First-principles data

formula	case	functional	remark	result
amorphous oxide of In and Zn in the atomic ratio 2:1	Zn atom (bonded to 4 O and 1 H; to 5 O without the defect; 1.74 Å from the defect) at interstitial H (charge -1; as H on metal; nearest metals Zn at 1.6 Å, Zn at 1.7 Å, In at 3.0 Å, Zn at 3.3 Å and In at 3.4 Å)	r2SCAN meta-GGA	such values missed their lab check; a learned potential made the glass; usually not the lowest form at this charge	quadrupole coupling C_Q of ⁶⁷Zn 12.5 MHz; field-gradient asymmetry η 0.24
a-In–Ga–Zn–O with cation ratio In:Ga:Zn = 1:1:4	Zn atom (bonded to 4 O; 2.40 Å from the defect) at an O vacancy (charge +2; the missing O was bonded to 1 In and 3 Zn; nearest metals Zn at 2.4 Å, Zn at 2.4 Å, Zn at 2.4 Å, In at 2.6 Å and Zn at 3.1 Å)	LAK on r²SCAN geometries	such values missed their lab check; a learned potential made the glass; includes a lasting rearrangement of the glass	quadrupole coupling C_Q of ⁶⁷Zn 26.5 MHz
amorphous In-Ga-Zn oxide (In:Ga:Zn = 5:1:3)	Zn atom (bonded to 4 O; 2.95 Å from the defect) at an O vacancy (charge 0; the missing O was bonded to 1 Ga and 2 Zn; nearest metals Ga at 1.6 Å, Zn at 1.7 Å, Zn at 1.7 Å, Zn at 3.0 Å and Zn at 3.2 Å)	HSE06 on r²SCAN geometries	such values missed their lab check; a learned potential made the glass	quadrupole coupling C_Q of ⁶⁷Zn 24.3 MHz
amorphous InGaZnO4 of low density (4.75 g/cm³)	Zn atom (bonded to 4 O; 2.59 Å from the defect) at interstitial H (charge +1; as a hydroxyl; nearest metals Ga at 2.4 Å, Zn at 2.6 Å, Ga at 3.2 Å, In at 3.2 Å and Ga at 3.4 Å)	HSE06 on r²SCAN geometries	such values missed their lab check; a learned potential made the glass; includes a lasting rearrangement of the glass	quadrupole coupling C_Q of ⁶⁷Zn 16.2 MHz
amorphous In-Ga-Zn oxide (In:Ga:Zn = 1:1:2)	Zn atom (bonded to 4 O; 3.07 Å from the defect) at an O vacancy holding one H (charge -1; as H on metal; the missing O was bonded to 2 Ga and 1 Zn; nearest metals In at 1.8 Å, Zn at 2.1 Å, Ga at 2.7 Å, In at 3.0 Å and Ga at 3.1 Å)	LAK on r²SCAN geometries	such values missed their lab check; a learned potential made the glass; it may ionize in a larger cell; metals trap two of the electrons, and in HSE06 such forms are almost never as stable as charge +1	quadrupole coupling C_Q of ⁶⁷Zn -18.5 MHz
amorphous Ga-Zn oxide (Ga:Zn = 1:2)	Zn atom (bonded to 4 O at 1.89 to 2.05 Å) (the lower in coupling of 2 such), defect-free, quenched sample 1	r2SCAN meta-GGA	such values missed their lab check; a learned potential made the glass	quadrupole coupling C_Q of ⁶⁷Zn 25.4 MHz; field-gradient asymmetry η 0.44
amorphous In-Ga-Zn oxide (In:Ga:Zn = 5:1:6)	Zn atom (bonded to 4 O at 1.95 to 2.06 Å), defect-free, quenched sample 3	r2SCAN meta-GGA	such values missed their lab check; a learned potential made the glass	quadrupole coupling C_Q of ⁶⁷Zn -18.9 MHz; field-gradient asymmetry η 0.85
a-In–Ga–Zn–O with cation ratio In:Ga:Zn = 1:2:1	Zn atom (bonded to 4 O at 1.93 to 2.00 Å), quenched sample no. 4, free of defects	HSE06 on r²SCAN geometries	such values missed their lab check; a learned potential made the glass	quadrupole coupling C_Q of ⁶⁷Zn 28.1 MHz
amorphous oxide of In and Zn in the atomic ratio 1:3	Zn atom (bonded to 4 O; 3.92 Å from the defect) at an O vacancy (charge +2; the missing O was bonded to 4 Zn; nearest metals Zn at 2.4 Å, Zn at 2.5 Å, Zn at 2.5 Å, Zn at 2.6 Å and Zn at 2.8 Å)	r2SCAN meta-GGA	such values missed their lab check; a learned potential made the glass	quadrupole coupling C_Q of ⁶⁷Zn -17.1 MHz; field-gradient asymmetry η 0.78
a-In–Ga–Zn–O with cation ratio In:Ga:Zn = 1:3:6	Zn atom (bonded to 4 O at 1.90 to 2.04 Å) (the higher in coupling of 2 such), quenched sample no. 1, free of defects	HSE06 on r²SCAN geometries	such values missed their lab check; a learned potential made the glass	quadrupole coupling C_Q of ⁶⁷Zn 25.0 MHz
amorphous oxide of Ga and Zn in the atomic ratio 2:1	Zn atom (with a share of the trapped electrons; neighbours O at 1.94, 1.97 and 1.99 Å; nearest metal Ga at 2.49 Å; 2.74 Å from the defect) at interstitial H (charge -1; as a hydroxyl; nearest metals Ga at 2.5 Å, Ga at 2.5 Å, Zn at 2.6 Å, Zn at 2.7 Å and Ga at 3.1 Å)	r2SCAN meta-GGA	such values missed their lab check; a learned potential made the glass; metals trap two of the electrons, and in HSE06 such forms are almost never as stable as charge +1; includes a lasting rearrangement of the glass	quadrupole coupling C_Q of ⁶⁷Zn 11.6 MHz; field-gradient asymmetry η 0.34
a-In–Ga–Zn–O with cation ratio In:Ga:Zn = 3:1:2	Zn atom (bonded to 5 O at 2.01 to 2.31 Å), quenched sample no. 2, free of defects	HSE06 on r²SCAN geometries	such values missed their lab check; a learned potential made the glass	quadrupole coupling C_Q of ⁶⁷Zn 22.3 MHz